DFT results

formula, symmetry, system, method, work function [eV]
rhombohedral Y2Os3Ir, "R-3m, rhombohedral", (01-15) facet, r2SCAN, 4.0
rhombohedral Zr3C2O2, "R-3m, rhombohedral", (0001) facet, r2SCAN, 4.8
rhombohedral Co2Ir3, "R-3m, rhombohedral", (10-11) facet, r2SCAN, 5.2
Pd3IrTe4, P-3m1, (10-14) surface, r2SCAN, 4.8
TaNb, P4/nmm, (001) surface, r2SCAN, 3.6
orthorhombic CsZr4Si4Te4, "Cmmm, orthorhombic", (010) facet, r2SCAN+rVV10, 1.0
rhombohedral ScTa2N2, "R-3m, rhombohedral", (01-18) facet, r2SCAN, 3.5
tetragonal LiNi2Si2, "I4/mmm, tetragonal", "(114) facet, no spin", PBEsol, 4.1